When gaseous VI2⁺ (cation of: vanadium diiodide) is calculated with ωB97M-V//ωB97X-D3(BJ), the 2S+1 (ground state) is 3. We ran HSE06 ΔSCF on r²SCAN geometries on F on C's site next to P on C's site in 4H-SiC in P63mc (4H polytype, charge +2, on the C site with 4 Si at 1.89 Å, atom: F with 2 Si at 1.80 to 1.82 Å, part of the defect) (remark: such values missed their lab check, which had only other elements) and found that its F 1s core-level binding energy shift relative to substitutional F on the C site in charge state +1 is 0.42 eV. We ran r²SCAN+rVV10 on one Ar atom in amorphous SiO2 with one OH group to six Si (modelled as Si36O75H6) (at one cell's lowest site, centred 3.29 Å from the nearest atom of the undisturbed glass, closest contact Ar to O 3.30 Å, at rest) (remark: the glass is a bond-switching model) and found that its highest harmonic eigenfrequency of the guest with the glass immobilised is 60 cm^-1, its harmonic wavenumber ν̃ of the 2nd highest guest mode in a rigid glass matrix is 50 cm^-1 and its 3rd highest harmonic frequency of the guest (host atoms fixed) is 20 cm^-1. We ran HSE06 on vacant N site near the junction of Si$_{4}$O$_{5}$N$_{2}$ with the (001) surface of Si (distance to interface 2 = 3.7 Å, in a-Si$_{4}$O$_{5}$N$_{2}$, Si coordination number 3) (remark: one site in one model; a metastable level; this method missed its lab check; includes rebonding) and found that its ε$_{vert}$(-1→0) − E$_{V}$(Si) is -0.09 eV, its E$_{relax}$ after vertical transition (-1 → 0) is 0.92 eV and its 1D configuration coordinate offset ΔQ, charge states 0/-1 is 2.2 amu^½ Å. We ran HSE06 on B2 ScAg in Pm-3m (r2SCAN structure) and found that its specific Sharvin conductance, (001) plane is 0.703 ×10¹⁵ S/m², its specific Sharvin conductance, (110) plane is 0.808 ×10¹⁵ S/m² and its specific Sharvin conductance, (111) plane is 0.862 ×10¹⁵ S/m². We ran HSE06 ΔSCF on r²SCAN geometries on a Ga atom (neighbours O at 1.75, 1.80 and 1.80 Å; nearest metal Zn at 2.78 Å; 2.29 Å from the defect) at an O vacancy (charge +2; the missing O was bonded to 2 Ga and 1 Zn; nearest metals Ga at 2.3 Å, Ga at 2.8 Å, Zn at 3.4 Å and In at 4.0 Å) in amorphous InGaZnO$_{4}$ with a low mass density of 5.24 g cm⁻³ (remark: not checked against measurements; a learned potential made the glass; without the cell's charged background, about 0.2 eV higher per unit of positive charge) and found that its Ga 2p chemical shift in binding energy, referenced to the average of all Ga sites in the defect-free film is 1.07 eV. When the reaction N(surface) + 3 HF(g) → 3 F(surface) + NH3(g) on AlN(10-10), with one F on each top Al and one H on each top N, after replacing 2.2 N per nm² by 3 F each (0.93 nm² surface cell) is calculated with rev-vdW-DF2//r²SCAN+rVV10 (remark: not checked against measurements; a rebuilt layer, which a real surface needn't reach), the mean reaction energy between zero coverage and this coverage is -2.23 eV and the average reaction energy from 1.1 per nm² to this coverage is -2.36 eV. When Mn at the Hf position ($\mathrm{Mn_{Hf}}$) in monoclinic HfO$_{2}$ in P2$_{1}$/c, no. 14 (charge +2, spin 5/2, about C1 symmetry, nucleus: O with 1 Mn at 1.88 Å and 3 Hf at 2.18 to 2.31 Å, 1.88 Å from the atom with the most spin) is calculated with r²SCAN on HSE06 geometries (remark: in a test radical the isotropic part was over 25% off the all-electron value), the a$_{iso}$(¹⁷O) is 0.42 MHz and the electron–nuclear dipolar coupling constant T for ¹⁷O (A∥ = A$_{iso}$ + 2T) is 2.00 MHz. We ran r²SCAN on C54 TiSi2(001) with one adsorbed C atom per cell (157 Å² surface cell, with a the shortest axis and c the longest) (remark: not checked against measurements; the bare face reconstructs in this cell) and found that its share of surface-reflected electrons that conserve k∥ is 0.58 and its interband reflection probability of electrons is 0.36. When a Ga atom (bonded to 4 O; 2.93 Å from the defect) at interstitial H (charge -1; as H on metal; nearest metals In at 1.9 Å, Ga at 2.4 Å, In at 2.6 Å, Ga at 2.9 Å and In at 3.0 Å) in a-InGaO (In:Ga = 2:1) is calculated with HSE06 on r²SCAN geometries (remark: such values missed their lab check; a learned potential made the glass; usually not the lowest form at this charge), the NQCC C_Q for Ga-71 is 14.6 MHz. When HfO$_{2}$:Gd (6.25 cat%) in the monoclinic P21/c phase with compensating V_O on 1.56% of sites (epitaxially strained to the (001) plane of the polar phase at +3% biaxial strain, in its own lowest-energy orientation, single Hf$_{30}$Gd$_{2}$O$_{63}$ SQS) is calculated with r²SCAN (remark: not checked against measurements), the smallest pseudocubic lattice constant is 5.125 Å, the middle pseudocubic lattice parameter is 5.201 Å and the longest edge of the pseudocubic cell is 5.425 Å. When double-layer α-In$_{2}$Se$_{3}$ with an AbBcA lower layer (4-fold side down) and a BaCcB upper layer (4-fold side up) (P$_{⊥}$ = 2 GPa, sites bottom → top, anions uppercase) is calculated with optB86b-vdW (remark: not checked against measurements; a layer's own planes slip at some shifts, so it may keep its form only by symmetry), the energy of the valence band top measured from the vacuum level above is -5.024 eV and the CBM vs. vacuum (top surface) is -4.655 eV.